Computed values

BaAuGe, (11-20) surface slab, about 9 Å thick (on the ordered crystal's own axes), with Ca for the outermost Ba; DFT-PBEsol; mean distance to the nearest neighbour: 2.744 Å; height between the outermost atoms: 6.759 Å; distance from a replaced site to the nearest atom of the rest of the film: 3.224 Å
tetragonal NpOI (space group #129); rev-vdW-DF2; net moment: 1.33 μB per atom
orthorhombic ordered Al0.5In1.5Cu (space group #42); DFT-r2SCAN; volume: 18.3 Å³ per atom
B1 gallium monophosphide(001) surface, 7.6 Å film; rSCAN; work function: 5.17 eV [lab value: GaP (F-43m): work function = 4.7 eV]
trigonal TiTa6Nb2 (space group #164); DFT-PBEsol; volume: 17.5 Å³ per atom
hexagonal Y3FeAl3Si2 (space group #189), Ga atom occupying a Si lattice site (Ga_Si), 1 in 6; r²SCAN+rVV10; density of states within about 0.4 eV of the Fermi level: 0.499 states/eV per atom
cubic MgLaCuZn(110) surface (space group #216), 7.3 Å film; DFT-PBEsol; work function: 3.17 eV
hexagonal Y3PtAl3Ge2 (space group #189); MACE-MPA-0 (machine-learned potential); volume: 20.2 Å³ per atom
orthorhombic MgZrNi2(010) surface (space group #38), 10.1 Å film; DFT-PBEsol; work function: 3.84 eV
triclinic ZnCd5B2P2O14 (space group #1); DFT-r2SCAN; density: 5.011 g/cm³; mean distance to the nearest neighbour: 1.652 Å; lattice constant a: 5.076 Å; lattice constant b: 8.409 Å; lattice constant c: 8.584 Å; mean distance from Zn to its 4 nearest neighbours: 2.064 Å
monoclinic Na2ZnPH (space group #11); PET-MAD-S 1.6 (machine-learned potential); lowest optical phonon at the zone centre (negative if imaginary): 101.0 cm⁻¹
tetragonal ThOPo (space group #129), As atom occupying a Po lattice site (As_Po), 1 in 8; DFT-r2SCAN (remark: doubtful: it includes the strain energy of another functional's geometry); substitution energy: 1.55 eV
monoclinic TiGaF5 (space group #15), La atom occupying a Ti lattice site (La_Ti), 1 in 4; WC (remark: doubtful: it includes the strain energy of another functional's geometry); substitution energy: -2.54 eV
tetragonal Ir2CoZn (space group #119); PET-OMat-S (machine-learned potential) (remark: without LO-TO splitting); top optical phonon: 235 cm⁻¹
rhombohedral Ta3W (space group #166); PET-MAD-S 1.6 (machine-learned potential); energy of formation: -0.03 eV per atom
trigonal LaAg3Sb2(10-10) surface (space group #164), 12.0 Å film; PBEsol+D3 (remark: doubtful); work function: 4.07 eV
monoclinic Hf2Zr2S7Se (space group #8), nanosheet, 1 layer; r²SCAN+D3(BJ); cleavage energy: 0.33 J/m²
trigonal BaMgIn3Ga (space group #156); DFT-r2SCAN; density: 5.739 g/cm³; mean distance to the nearest neighbour: 3.065 Å; lattice constant a: 4.972 Å; lattice constant c: 7.783 Å; mean distance from Ga to its 7 nearest neighbours: 3.026 Å; mean distance from In to its 7 nearest neighbours: 3.073 Å
hexagonal Au3Ag2In3(10-11) surface (space group #193), 11.0 Å film; DFT-r2SCAN; surface energy: 0.79 J/m²
monoclinic Pt5PdTe12 (space group #12), neutral Te vacancy (V_Te) (site 3 of 4), 36-atom cell; DFT-r2SCAN; density of states within about 0.4 eV of the Fermi level: 0.363 states/eV per atom
delafossite LaCuO2 (space group #166); PBEsol+U; computed widest gap near the Fermi level: 2.969 eV; computed gap between filled and empty levels: 2.969 eV
trigonal Ni2AuSe3 (space group #164); r²SCAN+rVV10; density of states within about 0.4 eV of the Fermi level: 0.338 states/eV per atom
tetragonal NaAgC2(110) surface (space group #123), 13.1 Å film; DFT-r2SCAN; computed band gap: 1.56 eV
monoclinic ordered In0.5Al0.5Sb (space group #6), Sn atom occupying an In lattice site (Sn_In) (site 3 of 3), 1 in 12; DFT-HSE06 (remark: doubtful); substitution energy: 1.08 eV